crystal & system & functional & remark & result \\
\hline
SiO$_2$ (amorphous, dried, strained and exposed Si, free OH: 1.4/nm²) & surface O atom (bonded to Si, and to C of the adsorbate; 0.2 Å below the adsorbate-free surface's top heavy atom) beside reacted acetone (inserted into a surface Si-O bond), adsorption density 0.69 nm⁻² & HSE06 ΔSCF on r²SCAN+rVV10 geometries & its lab check passed, but had no case like this; one small patch, and a learned potential made the glass; the surface is metastable, as it has a lower form; other products may be lower & O 1s XPS binding energy referred to the vacuum level of the surface before adsorption and calibrated to a single measured peak 537.96 eV; O 1s binding energy shift relative to the substrate peak -0.19 eV \\
amorphous Al2O3 with 7.2 OH per nm² & surface O atom (bonded to H and Al, and to Si of the adsorbate; 0.3 Å below the adsorbate-free surface's top heavy atom) beside intact adsorbed SiH2, coverage 0.90 per nm² & PBEsol ΔSCF on r²SCAN+rVV10 geometries & its lab check passed, but had no case like this; one small patch, and a learned potential made the glass; the surface is metastable, as it has a lower form; at best metastable, as a reacted form is lower; a bond of the surface opens & O 1s XPS binding energy referred to the vacuum level of the surface before adsorption and calibrated to a single measured peak 538.41 eV; O 1s binding energy shift relative to the substrate peak 2.36 eV \\
hydroxylated monoclinic HfO2(001), with 7.6 bridging OH per nm² & surface O atom (bonded to 2 Hf, and to Hf of the adsorbate; 0.6 Å below the adsorbate-free surface's top heavy atom; one of 2 alike) beside the adsorbed product of the step O-H* + Hf(NMe2)4 → O-Hf(NMe2)3* + HNMe2, coverage 0.95 per nm² & r²SCAN ΔSCF on r²SCAN+rVV10 geometries & its lab check passed, but had no case like this; the product may have lower forms & O 1s XPS binding energy referred to the vacuum level of the surface before adsorption and calibrated to a single measured peak 534.88 eV; O 1s binding energy shift relative to the substrate peak -0.42 eV; O 1s initial-state shift vs. the substrate line -0.44 eV; final-state relaxation term in BE(O 1s) − BE(substrate O 1s) 0.02 eV \\